Q: What does HSE06 hybrid DFT give for half-Heusler ZrCoAs ((001) biaxial strain, ε = +2.4%)?
A: The computed bandgap energy is 1.68 eV.

Q: What does HSE06+D3(BJ) give for HfSn2S4Se2 in Cm (+2.4% biaxial strain in the (001) plane, other dimensions held)?
A: The computed minimum vertical band gap is 1.413 eV, the ΔE vs. the undeformed cell is 12.77 meV per atom and the mean in-plane stress σ∥ (positive = tensile) is 3.565 GPa.

Q: What does DFT (PBEsol) give for GaS2 in P1?
A: The computed bandgap energy is 1.36 eV.

Task: estimate the mBEEF result for C54-titanium disilicide.
Answer: average DOS within approximately ±0.2 eV of the Fermi level 0.348 states/eV per atom

Task: estimate the r2SCAN+rVV10 result for BTe in P-3m1.
Answer: cell volume per atom 21.2 Å3/atom

Task: estimate the vdW-DF-C09 result for AlGaN2 in R3m, rhombohedral ((0001) biaxial strain, ε = -1.6%).
Answer: computed bandgap energy 2.63 eV

Task: estimate the DFT (PBEsol) result for lanthanum(III) selenide in Pnma, orthorhombic.
Answer: cell volume per atom 27.1 Å3/atom

Task: estimate the DFT (PBEsol) result for Sc3Zn2Ga in P-3m1, trigonal.
Answer: average DOS within approximately ±0.2 eV of the Fermi level 0.796 states/eV per atom, G_VRH 48.96 GPa, Hill-averaged Young's modulus 123.3 GPa, single-crystal elastic constant C11 173.3 GPa, single-crystal elastic constant C12 51.51 GPa and single-crystal elastic constant C13 32.34 GPa